Computed values

HfO₂ (I4₁/amd, No. 141), using the TiO₂ cell parameters by revTPSS => calculated E_gap 4.46 eV; vs observed: HfO2 (phase not stated): band gap = 6.0 eV (gate dielectric)
IrCo₃Si₄ (R3, No. 146), (0001) plane strained biaxially by -1% by DFT-PBE => out-of-plane strain ε⊥ for the (0001) orientation 0.820 %
MoPI (P-6m2), at 3 GPa by PW91 => density of states within about 0.2 eV of the Fermi energy 0.607 states/eV per atom
PtSb (P6₃/mmc, No. 194), at 7.5 GPa by PW91 => density of states within about 0.2 eV of the Fermi energy 0.395 states/eV per atom, avg. Fermi velocity vF 7.865 10⁵ m/s